Relaxed structures from a DFT study of CH adsorbed on Ni/Si-terminated NiSi(111) precovered with 13.0 O per nm²

They can include metastable forms and reference structures, such as a clean host or a free molecule. Learned potentials proposed many of the starting structures, and made any amorphous part.

A slab (CHNi42O15Si48), relaxed in rev-vdW-DF2 with the first 51 atoms held:
107
Lattice="12.2077 0 0 -3.6401 9.4845 0 0 0 22.5" pbc="T T F"
Si 10.925 0.632 6
Si 5.643 3.794 6
Si 0.36 6.955 6
Ni 10.224 2.833 6.214
Ni 4.942 5.995 6.214
Ni -0.341 9.156 6.214
Si 5.426 0.475 6.349
Si 0.144 3.637 6.349
Si 7.069 6.798 6.349
Si 1.746 1.488 6.425
Si 8.671 4.65 6.425
Si 3.389 7.811 6.425
Ni 3.874 2.291 6.56
Ni -1.409 5.453 6.56
Ni 5.516 8.614 6.56
Si 8.455 1.331 6.774
Si 3.172 4.492 6.774
Si -2.11 7.654 6.774
Ni 6.365 2.25 7.511
Ni 1.083 5.412 7.511
Ni 8.008 8.573 7.511
Ni -0.119 1.743 7.78
Ni 6.806 4.905 7.78
Ni 1.523 8.066 7.78
Si 9.998 2.662 8.517
Si 4.716 5.824 8.517
Si -0.567 8.985 8.517
Ni 2.372 1.702 8.731
Ni 9.297 4.863 8.731
Ni 4.015 8.025 8.731
Si 6.102 0.357 8.942
Si 4.499 2.505 8.866
Si 0.82 3.518 8.942
Si -0.783 5.667 8.866
Si 7.745 6.68 8.942
Si 6.142 8.828 8.866
Ni 8.229 1.16 9.077
Ni 2.947 4.321 9.077
Ni -2.336 7.483 9.077
Si 0.603 0.2 9.291
Si 7.528 3.361 9.291
Si 2.246 6.522 9.291
Ni 10.721 1.119 10.028
Ni 5.438 4.28 10.028
Ni 0.156 7.441 10.028
Ni 4.236 0.612 10.297
Ni -1.046 3.773 10.297
Ni 5.879 6.934 10.297
Si 2.147 1.531 11.033
Si 9.072 4.692 11.033
Si 3.789 7.854 11.033
Ni 6.694 0.565 11.142
Ni 1.392 3.649 11.244
Ni 8.281 6.836 11.314
Si 8.793 1.408 11.411
Si -1.765 7.645 11.374
Si 6.758 8.699 11.426
Si 5.169 2.341 11.492
Ni 7.317 3.213 11.541
Si -0.033 5.464 11.484
Ni 2.058 6.408 11.488
Ni 0.353 0.001 11.556
Si 3.522 4.639 11.553
Si -0.394 2.266 11.909
Si 6.535 5.432 11.864
Si 1.389 8.626 11.909
Ni -0.873 9.33 12.42
Ni 9.755 3.109 12.514
Ni -2.009 5.775 12.677
Ni 4.505 6.433 12.65
Ni 3.236 2.815 12.787
Ni 0.081 7.145 13.032
Ni 4.678 9.16 12.954
Ni 10.761 0.605 13.141
Ni 5.38 3.978 13.142
Ni 6.513 1.766 13.349
Ni 1.581 5.049 13.365
O 3.553 1.1 13.664
Si 0.74 0.07 13.789
Si 1.218 2.86 13.774
Si 8.395 6.253 13.865
Si 2.649 8.814 14.016
Si 8.808 1.632 14.163
Si 5.746 7.662 14.195
O 7.351 7.436 14.374
Ni -1.006 2.842 14.479
Si -0.749 5.377 14.463
O 1.14 1.426 14.66
Si 6.949 3.784 14.839
O -2.548 8.315 14.835
C 0.478 4.128 14.886
O 8.02 5.017 14.872
Si 3.728 6.378 14.857
O 5.699 0.565 14.997
O 10.211 1.353 14.992
O 2.509 7.48 15.016
Si -0.942 7.883 14.96
Si 4.075 0.894 15.176
O 7.847 2.445 15.246
Si 4.398 3.711 15.257
O 3.388 4.972 15.637
O 5.044 7.116 15.591
O -0.959 6.43 15.759
O 3.848 2.31 15.947
H 0.8 4.115 15.939
O -0.225 9.058 15.866
O 5.84 3.995 16.038

A slab (CHNi42O15Si48), relaxed in rev-vdW-DF2 with the first 51 atoms held:
107
Lattice="12.2077 0 0 -3.6401 9.4845 0 0 0 22.5" pbc="T T F"
Si 10.925 0.632 6
Si 5.643 3.794 6
Si 0.36 6.955 6
Ni 10.224 2.833 6.214
Ni 4.942 5.995 6.214
Ni -0.341 9.156 6.214
Si 5.426 0.475 6.349
Si 0.144 3.637 6.349
Si 7.069 6.798 6.349
Si 1.746 1.488 6.425
Si 8.671 4.65 6.425
Si 3.389 7.811 6.425
Ni 3.874 2.291 6.56
Ni -1.409 5.453 6.56
Ni 5.516 8.614 6.56
Si 8.455 1.331 6.774
Si 3.172 4.492 6.774
Si -2.11 7.654 6.774
Ni 6.365 2.25 7.511
Ni 1.083 5.412 7.511
Ni 8.008 8.573 7.511
Ni -0.119 1.743 7.78
Ni 6.806 4.905 7.78
Ni 1.523 8.066 7.78
Si 9.998 2.662 8.517
Si 4.716 5.824 8.517
Si -0.567 8.985 8.517
Ni 2.372 1.702 8.731
Ni 9.297 4.863 8.731
Ni 4.015 8.025 8.731
Si 6.102 0.357 8.942
Si 4.499 2.505 8.866
Si 0.82 3.518 8.942
Si -0.783 5.667 8.866
Si 7.745 6.68 8.942
Si 6.142 8.828 8.866
Ni 8.229 1.16 9.077
Ni 2.947 4.321 9.077
Ni -2.336 7.483 9.077
Si 0.603 0.2 9.291
Si 7.528 3.361 9.291
Si 2.246 6.522 9.291
Ni 10.721 1.119 10.028
Ni 5.438 4.28 10.028
Ni 0.156 7.441 10.028
Ni 4.236 0.612 10.297
Ni -1.046 3.773 10.297
Ni 5.879 6.934 10.297
Si 2.147 1.531 11.033
Si 9.072 4.692 11.033
Si 3.789 7.854 11.033
Ni 6.699 0.533 11.222
Ni 1.476 3.692 11.182
Si 5.306 2.307 11.386
Si 6.727 8.718 11.427
Si 8.83 1.348 11.458
Ni 7.386 3.203 11.494
Si 3.588 4.581 11.513
Ni 2.091 6.307 11.512
Si -1.771 7.671 11.535
Ni -3.221 9.469 11.481
Si -0.004 5.357 11.581
Si 1.405 8.518 11.686
Si -0.394 2.156 11.774
Ni 8.274 6.967 11.828
Si 6.653 5.451 11.866
Ni 4.606 6.414 12.494
Ni 2.862 0.022 12.602
Ni 3.449 2.56 12.692
Ni 9.764 3.005 12.665
Ni -1.922 5.514 12.719
Ni 0.004 7.2 12.794
Ni 4.881 8.972 12.774
Ni 5.414 3.978 12.907
Ni 7.35 1.643 13.393
Si 1.421 2.938 13.389
Ni 7.574 9.089 13.405
Ni 1.245 5.151 13.548
O 4.351 0.783 13.893
Ni -0.512 1.902 13.97
Si 8.206 6.913 14.203
Si 5.966 0.208 14.457
Si -1.384 4.092 14.515
Si 3.603 6.991 14.466
O 2.286 8.028 14.528
Si -1.958 9.145 14.537
O 0.227 0.372 14.739
C 0.41 3.699 14.745
Si 6.812 4.22 14.68
Si -0.902 6.425 14.672
O 7.968 5.393 14.827
Si 9.111 2.164 14.915
Si 4.187 4.119 14.858
O -2.469 7.482 14.931
Si 5.656 8.668 14.909
O 3.132 5.439 15.007
O 7.538 2.773 15.149
O 7.089 7.817 15.094
Si 3.919 1.193 15.488
O 9.325 0.687 15.649
O 4.575 7.664 15.648
O 3.553 2.779 15.668
O 5.568 4.487 15.742
O 2.64 0.222 15.798
O 9.994 3.291 15.753
H 0.784 3.557 15.769
O 5.413 0.731 15.995

A slab (Ni42O15Si48), relaxed in rev-vdW-DF2 with the first 51 atoms held:
105
Lattice="12.2077 0 0 -3.6401 9.4845 0 0 0 22.5" pbc="T T F"
Si 10.925 0.632 6
Si 5.643 3.794 6
Si 0.36 6.955 6
Ni 10.224 2.833 6.214
Ni 4.942 5.995 6.214
Ni -0.341 9.156 6.214
Si 5.426 0.475 6.349
Si 0.144 3.637 6.349
Si 7.069 6.798 6.349
Si 1.746 1.488 6.425
Si 8.671 4.65 6.425
Si 3.389 7.811 6.425
Ni 3.874 2.291 6.56
Ni -1.409 5.453 6.56
Ni 5.516 8.614 6.56
Si 8.455 1.331 6.774
Si 3.172 4.492 6.774
Si -2.11 7.654 6.774
Ni 6.365 2.25 7.511
Ni 1.083 5.412 7.511
Ni 8.008 8.573 7.511
Ni -0.119 1.743 7.78
Ni 6.806 4.905 7.78
Ni 1.523 8.066 7.78
Si 9.998 2.662 8.517
Si 4.716 5.824 8.517
Si -0.567 8.985 8.517
Ni 2.372 1.702 8.731
Ni 9.297 4.863 8.731
Ni 4.015 8.025 8.731
Si 6.102 0.357 8.942
Si 4.499 2.505 8.866
Si 0.82 3.518 8.942
Si -0.783 5.667 8.866
Si 7.745 6.68 8.942
Si 6.142 8.828 8.866
Ni 8.229 1.16 9.077
Ni 2.947 4.321 9.077
Ni -2.336 7.483 9.077
Si 0.603 0.2 9.291
Si 7.528 3.361 9.291
Si 2.246 6.522 9.291
Ni 10.721 1.119 10.028
Ni 5.438 4.28 10.028
Ni 0.156 7.441 10.028
Ni 4.236 0.612 10.297
Ni -1.046 3.773 10.297
Ni 5.879 6.934 10.297
Si 2.147 1.531 11.033
Si 9.072 4.692 11.033
Si 3.789 7.854 11.033
Ni 6.679 0.553 11.15
Ni 1.41 3.673 11.202
Ni 8.299 6.825 11.347
Si 8.766 1.354 11.369
Si -0.013 5.458 11.438
Si -1.749 7.601 11.43
Si 6.78 8.7 11.443
Si 5.124 2.33 11.54
Ni 7.305 3.204 11.525
Si 3.55 4.634 11.529
Ni 2.07 6.386 11.489
Ni -3.26 9.473 11.573
Si -0.342 2.253 11.868
Si 6.538 5.432 11.857
Si 1.395 8.624 11.916
Ni 9.754 3.039 12.367
Ni -0.864 9.322 12.438
Ni -1.944 5.658 12.716
Ni 4.516 6.45 12.656
Ni 3.166 2.888 12.849
Ni 0.116 7.115 12.989
Ni 4.716 9.186 12.976
Ni 5.362 3.993 13.117
Ni 10.807 0.599 13.163
Ni 6.535 1.808 13.34
Ni 1.668 5.011 13.41
O 3.464 1.14 13.683
Si 0.774 0.133 13.849
Si 8.402 6.257 13.823
Si 0.963 2.993 13.887
Si 2.683 8.852 14.011
Si 8.905 1.66 14.162
Si 5.784 7.669 14.203
Ni -1.239 3.339 14.312
Si -0.363 5.363 14.438
O 7.394 7.453 14.383
O 1.071 1.534 14.704
Si 6.962 3.777 14.794
O 8.028 5.014 14.824
O 5.701 0.634 14.929
O 10.368 1.582 14.924
Si 3.739 6.417 14.869
Si -0.865 7.868 14.936
O -2.46 8.356 14.864
O 2.56 7.556 15.054
Si 4.074 0.922 15.16
O 7.878 2.444 15.207
Si 4.368 3.727 15.235
O 3.379 5.004 15.635
O 5.083 7.113 15.594
O -0.736 6.404 15.721
O -0.145 9.049 15.842
O 3.856 2.326 15.954
O 5.838 4.006 15.974
